| Compound | Case | Functional | Remark | Transition level below conduction band (+1/-1) [eV] |
|---|---|---|---|---|
| chlorine substituting for oxygen in amorphous InGaZnO₄ | at an O site originally bonded to Ga at 1.86 Å, Zn at 1.97 Å, In at 2.21 Å | DFT-r2SCAN | a learned potential made the glass; not checked against measurements; one site in one model; in a larger cell the conduction band may take its electrons; includes a lasting rearrangement of the glass | -0.76 |